Formula & Symmetry & Case & Theory & Remark & Result \\
\hline
ordered In$_{0.5}$Ga$_{0.5}$Sb & P$\bar{4}$m2, tetragonal & neutral vacancy on the gallium sublattice (site 1 of 2), 24 atoms per supercell & PBE & - & average outward displacement of the defect's nearest neighbors -0.240 Å; maximum displacement of a host atom from its unrelaxed position 0.307 Å \\
cubic K2SiF6 & Fm-3m & (110) surface, 5.8 Å film & r2SCAN & doubtful: it includes the strain energy of another functional's geometry & specific surface energy 0.21 J/m^2 \\